DFT results

crystal & symmetry & system & functional & remark & result \\
\hline
Mg$_{4}$ZnHgAs$_{4}$ & P3m1, no. 156 & SL with (m, n) = (1, 1) & WC & doubtful: the gap is so narrow that the bands may be inverted & electron effective mass 0.04 electron masses \\
Nb2Ru3Ge2 & R3m & - & r2SCAN & - & density 9.479 g/cm³; mean distance to the nearest neighbour 2.579 Å; lattice constant a 4.292 Å; lattice constant c 20.90 Å; mean distance from Nb to its 11 nearest neighbours 2.805 Å \\